Computed values

| Crystal | Symmetry | System | Functional | Remark | Result |
|---|---|---|---|---|---|
| Rh7 V3 | No. 12 | - | r²SCAN | - | ΔH_f -0.40 eV atom⁻¹ |
| Mg1 S8 Ti4 | No. 166 | - | GFN1-xTB (tight binding) | doubtful: it relaxed to a cell whose proportions differ from the given one's by over 8% | near-Fermi-level density of states (DOS, window half-width ≈ 0.4 eV) 1.944 states/eV per atom |
| (112̄0)-oriented C3 N1 Ti2 V2 surface | No. 166 | 5.9 Å slab | PBEsol | - | near-Fermi-level density of states (DOS, window half-width ≈ 0.2 eV) 0.495 states/eV per atom |
| ordered Cs₂S₀.₅Se₀.₅ | No. 166 | - | PBEsol | doubtful: it relaxed to a cell whose proportions differ from the given one's by over 8% | atomic volume 45.3 Å³ per atom |